[DFT (PBEsol)] CrV₂TiN₄ [Imma, no. 74], Imma-ordered, unlike-pair fraction 62% (remark: doubtful): net magnetization = 0.15 Bohr magnetons per atom